DFT results

Formula	Functional	Crystal density [g/cc]	ΔE vs. competing phases [meV per atom]	Atomisation energy per atom [eV/atom]	experiment
spinel CdIn₂Se₄	r2SCAN+rVV10	5.91	-21	3.19	CdIn2Se4 (P-42m): density 5.54 g/cm³ (direct experimental density, not x-ray)